DFT results

otherwise H-covered Si(110), band of the rock of SiH3 bonded to Ge (4 modes per cell) at the reacting site after the step Si2H6(g) → SiH3* + SiH3* (at two bonded surface atoms (bare Ge and bare Ge)), 1.3 nm² cell by r2SCAN+rVV10 (remark: the product may have lower forms) => harmonic wavenumber of the band's lowest mode 501 cm-1, harmonic wavenumber of the band's highest mode 528 cm-1